Calculated properties

At the r²SCAN level, Ca2Pt2Al (Immm) (-1.5% [001] uniaxial strain) shows a cell parameter a of 4.148 angstrom, a lattice parameter b of 5.714 angstrom, a cell length c of 8.901 angstrom, a density of 7.828 g/cm^3, a mean nearest-neighbor separation of 2.739 angstrom and a min. Al–1NN distance of 2.527 angstrom. According to r²SCAN, In2GaP2As (Immm) (at 10 GPa) has a cell parameter a of 3.671 angstrom, a lattice parameter b of 5.258 angstrom, a cell length c of 11.36 angstrom, a density of 6.606 g/cm^3 and a mean nearest-neighbor separation of 2.583 angstrom.